PtPd2Al [P4/mmm] by r2SCAN+SOC -> cell volume per atom 14.6 Å3/atom
Cs2PbCl2At2 [I4/mmm, no. 139], uniaxially strained by -2% along [110] by r2SCAN -> cell volume per atom 45.3 Å3/atom